First-principles data

Compound & Symmetry & Case & Theory & Result & measured \\
\hline
Mg$_{2}$Ge$_{3}$S$_{3}$Se$_{2}$ & R-3m, no. 166 & - & HSE & calculated lowest direct bandgap 1.152 eV & - \\
Al$_{4}$BAs$_{5}$ & R3m, no. 160 & at the lattice parameters of Al$_{4}$BP$_{5}$ & TASK & calculated lowest direct bandgap 1.272 eV & - \\
NaAu$_{2}$AlF$_{6}$ & R-3, no. 148 & - & HSE & calculated lowest direct bandgap 2.747 eV & - \\
zinc-blende indium(III) phosphide & F-43m, no. 216 & +3.6% [110]/[001] shear strain & HSE & calculated lowest direct bandgap 1.256 eV & unstrained InP (F-43m): band gap 1.3 eV (300 K) \\
Y$_{3}$Sc$_{2}$In$_{2}$N$_{7}$ & I4/mmm, no. 139 & - & GGA-PBEsol & calculated lowest direct bandgap 0.245 eV & - \\
BiGaSb$_{2}$S$_{6}$ & R3m, no. 160 & - & HSE06+D3(BJ) & calculated lowest direct bandgap 0.898 eV; orientationally averaged effective hole mass (harmonic average) 0.497 m₀ & - \\
Al$_{4}$As$_{3}$Sb & Pmm2, no. 25 & - & DSH & calculated lowest direct bandgap 1.574 eV & - \\
As2OSeS & P1 & -1.6% biaxial strain in the (010) plane & HSE06+D3(BJ) & calculated lowest direct bandgap 1.476 eV; strain energy 1.452 meV atom⁻¹; mean biaxial stress (tension positive) -0.766 GPa & - \\
K2HfH6 & P-62m & +1.5% biaxial strain in the (0001) plane & GGA-PBEsol & calculated lowest direct bandgap 3.978 eV & - \\
Ti$_{3}$Si$_{4}$C$_{7}$ & R3m, no. 160 & -1% biaxial strain parallel to (10-10) & r2SCAN+D3(BJ) & calculated lowest direct bandgap 1.413 eV & - \\
La$_{2}$ZnO$_{4}$ & I4/mmm, no. 139 & - & HSE & calculated lowest direct bandgap 2.962 eV; orientationally averaged effective hole mass (harmonic average) 0.693 m₀; modulus of rigidity (Hill average) 58.42 GPa; Young's modulus E in the Hill approximation 153.1 GPa; C11 229.0 GPa; C12 162.2 GPa & - \\
Al$_{6}$TeO$_{12}$ & R-3, no. 148 & - & HSEsol & calculated lowest direct bandgap 5.826 eV; orientationally averaged effective hole mass (harmonic average) 1.145 m₀; modulus of rigidity (Hill average) 129.7 GPa; Young's modulus E in the Hill approximation 330.9 GPa; C11 421.5 GPa; C12 149.8 GPa & - \\
CdZn3W4O16 & P2 & - & r2SCAN+D3(BJ)-ATM & calculated lowest direct bandgap 3.402 eV & - \\
In$_{2}$GaAlO$_{6}$ & P-6m2, no. 187 & +2.4% biaxial strain parallel to (0001) & HSE & calculated lowest direct bandgap 3.653 eV & - \\
CN & Pnnm & +0.8% biaxial strain in the (010) plane & PBEsol+D3 & calculated lowest direct bandgap 4.331 eV & - \\
MgZn$_{2}$F$_{6}$ & P-31m, no. 162 & at 16 GPa & HSE & calculated lowest direct bandgap 7.931 eV & - \\
Ba$_{2}$La$_{2}$AgAuSe$_{2}$Te$_{4}$ & Amm2, no. 38 & at the lattice parameters of Ba$_{2}$Y$_{2}$AgAuSe$_{2}$Te$_{4}$ & HSE & calculated lowest direct bandgap 1.676 eV & - \\
MgCd$_{2}$Hg$_{2}$Se$_{5}$ & I-4m2, no. 119 & -1.2% uniaxial strain parallel to [110] & HSE & calculated lowest direct bandgap 0.908 eV; strain energy 0.343 meV atom⁻¹; axial stress under uniaxial loading (tensile positive) -0.315 GPa & - \\
K2CdSnS4 & C2 & - & WC & calculated lowest direct bandgap 1.878 eV & - \\
SrTeF$_{6}$ & Fm-3m, no. 225 & at the lattice parameters of CaTeF$_{6}$ & HSE & calculated lowest direct bandgap 5.655 eV & - \\
CsNaZrF$_{6}$ & P312, no. 149 & - & WC & calculated lowest direct bandgap 7.127 eV & - \\
Rb$_{2}$SrMgSb$_{2}$ & P-4m2, no. 115 & - & WC & calculated lowest direct bandgap 1.024 eV & - \\
Mg$_{2}$AsP$_{7}$ & P1, no. 1 & -1% biaxial strain parallel to (001) & r2SCAN+D3(BJ) & calculated lowest direct bandgap 0.723 eV & - \\
Ge$_{6}$SiO$_{8}$ & F-43m, no. 216 & at the lattice parameters of Sn$_{6}$SiO$_{8}$ & sX-LDA & calculated lowest direct bandgap 3.541 eV & - \\